DFT results

| Crystal | Symmetry | System | Theory | Density of electronic states g(E) within roughly 0.4 eV on either side of the Fermi level [states/eV per atom] |
|---|---|---|---|---|
| Sc$_6$PtS$_2$ | No. 189 | - | MS0 | 0.961 |
| D022 TaAl$_3$ | - | beryllium dopant on an aluminum site (Be$_{\mathrm{Al}}$) (site 1 of 2), 6.67% Be-doped | vdW-DF3-opt2 | 0.222 |